Compound, System, Theory, Remark, Result
the reaction Me-amd* + CH3OH* → HMe-amd* + CH3O* on Ru(10-15), "HMe-amd: N,N'-dimethylacetamidine, Me-amd: N,N'-dimethylacetamidinate", r2SCAN+rVV10//rev-vdW-DF2, not checked against measurements, "reaction energy E_rxn, non-interacting separate adsorbates -0.39 eV"
InGaZnO4 in the amorphous state, "O atom (of a hydroxyl; neighbours Zn at 1.97 Å (which has 4 O), Zn at 2.05 Å (5 O); H at 0.965 Å; 0.96 Å from the defect) at interstitial H (charge -1; as a hydroxyl; nearest metals Zn at 2.3 Å, Zn at 2.5 Å, Ga at 2.6 Å, Zn at 2.6 Å and Ga at 2.7 Å)", LAK on r2SCAN geometries, "such values missed their lab check; a learned potential made the glass; metals trap two of the electrons, and in HSE06 such forms are almost never as stable as charge +1", ¹⁷O quadrupolar coupling constant C_Q -7.25 MHz; asymmetry parameter of the nuclear quadrupole interaction 0.73